First-principles data

1. SrOsRhP2 (I-4m2): r2SCAN, with independent particles imaginary refractive index k of the film at 365 nm 1.93, film refractive index at 365 nm 2.36
2. trigonal Mg3Zr9C2N10 (P-3m1): DFT-r2SCAN cell volume per atom 12 Å³/atom
3. orthorhombic CuPt3BS5 (P2221): DFT-r2SCAN density 8.09 g/cm³, energy above the convex hull of competing phases 13 meV atom⁻¹, cohesive energy 4.68 eV/atom
4. triclinic Cu3In9Se14 (P1): DFT-r2SCAN cell volume per atom 28 Å³/atom